* clean monoclinic HfO2(001) slab, surface Hf atom (bonded to 6 O, and to O of the adsorbate; 1.1 Å below the adsorbate-free surface's top heavy atom) beside intact adsorbed H2O, coverage 0.95 per nm²: PBEsol ΔSCF on r²SCAN+rVV10 geometries (remark: its lab check passed, but had no case like this; the surface is metastable, as it has a lower form; at best metastable, as a reacted form is lower; less sure for a transition metal in a compound) E_B(Hf 4f7/2) − E_B(substrate Hf 4f7/2) 0.14 eV